DFT results

With HSE06, we obtain for AcPTe in P2₁/m, no. 11 a magnetic moment per atom of 0.00 μB/atom. Calculations on RbIrCl6 in R-3m with r²SCAN+rVV10 yield a magnetic moment per atom of 0.00 μB/atom. Calculations on Ba₂Al₆Se₁₁ in P1, no. 1 with HSEsol yield a magnetic moment per atom of 0.00 μB/atom. Calculations on KCuHg(CN)₃ in C2/m, no. 12 with r²SCAN+rVV10 yield a magnetic moment per atom of 0.00 μB/atom. Calculations on zinc metavanadate (ZnV₂O₆) in C2/m, no. 12 with GGA-PBE yield a magnetic moment per atom of 0.00 μB/atom. Calculations on ScICl in C2/m with r²SCAN+rVV10 yield a magnetic moment per atom of 0.00 μB/atom. With r²SCANh, we obtain for beta-tin germanium in I4₁/amd, no. 141 a magnetic moment per atom of 0.00 μB/atom. Calculations on cesium hexafluoroantimonate (CsSbF₆) in R3̄m, no. 166 with GGA-PBE yield a magnetic moment per atom of 0.00 μB/atom. Calculations on MgB₄O₆(OH)₂ in P2, no. 3 with HSE06+D3 yield a magnetic moment per atom of 0.00 μB/atom. With r²SCAN+rVV10, we obtain for NaCrBr₃ in P1̄, no. 2 a magnetic moment per atom of 0.00 μB/atom. Calculations on Ta₂MoB₄ in Imm2, no. 44 with r²SCAN yield a magnetic moment per atom of 0.00 μB/atom. With r²SCAN+rVV10, we obtain for CuHg₂Br₅ in Cm, no. 8 a magnetic moment per atom of 0.00 μB/atom. Calculations on FePtGe₂ in P2₁/m, no. 11 with r²SCAN yield a magnetic moment per atom of 0.00 μB/atom. Calculations on LaNb₄O₆ in P4/mmm, no. 123 with r²SCAN yield a magnetic moment per atom of 0.00 μB/atom. Calculations on KAg₂VS₄ in I4̄2m, no. 121 with r²SCAN yield a magnetic moment per atom of 0.00 μB/atom. With r²SCAN, we obtain for BaZn2Si2 in I4/mmm a magnetic moment per atom of 0.00 μB/atom.